Simulation summary

gaseous ScCp2H⁻, doublet, anion of: bis(cyclopentadienyl)hydridoscandium | ωB97X-D3(BJ) | zero-point vibrational energy (ZPVE): 4.665 eV
gaseous YH(tBu)2⁻, doublet, rearranged, anion of: bis(tert-butyl)hydridoyttrium | ωB97X-D3(BJ) | zero-point vibrational energy (ZPVE): 6.580 eV